First-principles data

Crystal & Symmetry & experiment & Functional & ΔE_f [eV per atom] \\
\hline
Al2SiO5 & C2/c & Al2SiO5 (sillimanite, Pnma): formation enthalpy = -2587.8 kJ/mol, or -3.3525 eV/atom (298 K) & DFT (PBEsol) & -2.98 \\